DFT results

* NbMoSn4 (No. 140), Bi_Sn defect, 1 in 16: HSE06 substitutional energy 0.29 eV